In₃Pt₂PdY₂Gd [Amm2] by r2SCAN → n(Pd 4d) per atom summed over filled states 9.3, palladium 4d band centre (filled states only, Fermi level at zero) -3.37 eV, n(Pt 5d) per atom summed over filled states 9.0, platinum 5d band centre (filled states only, Fermi level at zero) -3.33 eV, n(In 5s) per atom summed over filled states 1.1, indium 5s band centre (filled states only, Fermi level at zero) -5.88 eV
CoFeBaAs₂ [I-4m2] by r2SCAN → n(Ba 5p) per atom summed over filled states 6.0, barium 5p band centre (filled states only, Fermi level at zero) -14.18 eV, n(Fe 3d) per atom summed over filled states 6.7, iron 3d band centre (filled states only, Fermi level at zero) -3.21 eV, n(Co 3d) per atom summed over filled states 7.8, cobalt 3d band centre (filled states only, Fermi level at zero) -2.41 eV